DFT results

Task: estimate the DFT-PBE result for Ba substituting for K (14-fold site) in K2H4PN in Pm (1 in 8).
Answer: substitution energy -0.2 eV

Task: estimate the DFT-r2SCAN result for monoclinic ordered Sn₀.₂Si₀.₃Ge₀.₅ in #8.
Answer: calculated gap between filled and empty levels 0.000 eV

Task: estimate the B3LYP result for a trigonal InGaAsSb(112̄0) slab in #156 (6.4 Å film).
Answer: calculated band gap 1.6 eV

Task: estimate the DFT-r2SCAN result for a L12 Pt₃Mn(111) slab (4.5 Å film) (remark: doubtful).
Answer: density of states within about 0.2 eV of the Fermi level 0.750 states/eV per atom and spin polarisation near the Fermi level -7.34 %

Q: What does DFT-PBEsol give for a monoclinic Tl₂BiSbSe₄(010) slab in #12 (4.2 Å film)?
A: The electron affinity is 3.3 eV.

Task: estimate the DFT-PBEsol result for a sheet of BiOCl.
Answer: calculated band gap 2.7 eV

Q: What does PET-MAD-S 1.6 (machine-learned potential) give for a neutral Se-on-Sn antisite (SeSn) in rhombohedral PbSnSe₂ in #166 (28-atom cell, from the pure elements)?
A: The formation energy is 1.9 eV.

Q: What does PBE+D3(BJ) give for a sheet of TiSnSSe3 in Pm (2 layers)?
A: The work function is 5.7 eV.

Task: estimate the DFT-PBEsol result for a sheet of FeCoTe2 (under +0.75% of biaxial strain in its plane) (remark: doubtful).
Answer: work function 4.0 eV

Task: estimate the PBE+D3 result for tetragonal AgHgLi₆ in #123.
Answer: density of states within about 0.4 eV of the Fermi level 0.416 states/eV per atom

Q: What does DFT-PBEsol give for a monoclinic LiMg₂Sn(010) slab in #8 (6.7 Å film) (remark: doubtful: it includes the strain energy of another functional's geometry)?
A: The surface energy is 0.6 J/m2.

Task: estimate the r²SCAN+D3(BJ) result for a neutral Mo vacancy (site 2 of 2) in Mo3SnS8 in P-6m2 (36-atom cell, from the pure elements).
Answer: formation energy 6.1 eV

Q: What does DFT-PBE give for a Te atom occupying a Sb lattice site (TeSb) in monoclinic Na₉Sb₂P in #12 (1 in 4) (remark: doubtful: it includes the strain energy of another functional's geometry)?
A: The substitution energy is -0.4 eV.

Task: estimate the DFT (LDA) result for a neutral O-site vacancy (VO) (site 1 of 3) in monoclinic ordered Sn₀.₇₅Ge₀.₂₅O₂ in #12 (36-atom cell, from the pure elements) (remark: doubtful: it includes the strain energy of another functional's geometry).
Answer: formation energy 4.4 eV

Task: estimate the r²SCAN+D3(BJ) result for a N atom occupying an O lattice site (NO) in tetragonal CsOs₂O₆ in #141 (1 in 24).
Answer: substitution energy 2.2 eV

Task: estimate the DFT (LDA) result for the (100) surface of CaMoS2Cl in I-4m2 (7.6 Å film).
Answer: mean distance to the nearest neighbour 2.406 Å, distance between the film's outermost nuclei 7.584 Å and shortest distance between two atoms 2.276 Å